Computed values

PET-OMat-S (machine-learned potential) predicts that MgFePd2 [Pmmm, No. 47] (remark: not the ground state) has an enthalpy of formation of -0.33 eV per atom. PET-OMAD-S (machine-learned potential) gives ZrRu2SiGe [Pmmn] (2 + 2 superlattice) an enthalpy of formation of -0.65 eV per atom. vdW-DF-C09 predicts that NaCuMnSe2 [P3m1, No. 156] (remark: doubtful: it includes the strain energy of another functional's geometry) has an enthalpy of formation of -0.44 eV per atom. DFT (r2SCAN) gives In2AlPBi2 [I-4m2, No. 119] an enthalpy of formation of -0.10 eV per atom. PET-OMAD-S (machine-learned potential) predicts that Hf6CN [P312, No. 149] has an enthalpy of formation of -0.78 eV per atom. r2SCAN+D3(BJ) gives Ga4TeSeS2 [P3m1] (2 + 2 superlattice) an enthalpy of formation of -0.63 eV per atom. DFT (r2SCAN) gives AlGaSnBi2 [P4/mmm] (2 + 2 superlattice) (remark: doubtful: it relaxed to a cell whose proportions differ from the given one's by over 8%) an enthalpy of formation of 0.23 eV per atom. hybrid DFT (HSE06) predicts that RbAgC2 [P4_2/mmc, No. 131] has an enthalpy of formation of 0.35 eV per atom.